DFT results

crystal; symmetry; system; theory; remark; (2+/0) charge transition level above the VBM [eV]; (2+/0) charge transition level below the CBM [eV]
SrYAgS3; Pnma; S vacancy defect, on the 4c site with fractional coordinates (0.12, 0.25, 0.87); DD-RSH-CAM; further charges may be stable; 1.07; 1.83